Compound	System	Method	Remark	Vertical charge transition level above the Si VBM (charge +1 → 0) [eV]	E$_{rel}$ (q: +1 → 0, after the vertical transition) [eV]	Vertical charge transition level above the Si VBM (charge 0 → +1) [eV]	E$_{rel}$ (q: 0 → +1, after the vertical transition) [eV]	Configuration coordinate displacement ΔQ for the +1/0 transition [amu^½ Å]
interstitial H near the HfSiO$_4$/Si(001) interface	HfSiO$_4$ on the lower Si(001) face, interface 2, 7.9 Å into the Si, bonded to 2 Si for q = +1, to 1 Si for q = -1	HSE	one site in one model; a metastable level; this method missed its lab check	0.91	0.09	0.75	0.08	1.3
interfacial Si vacancy (V_Si) at SiO$_2$/Si(001), model 3	depth 4.9 Å in Si (interface 1), site coordinated by 4 Si	HSE	one site in one model; a nearby site is lower; a lower state of another sort isn't counted; a broken-symmetry spin state; this method missed its lab check	0.29	0.17	-0.02	0.14	2.0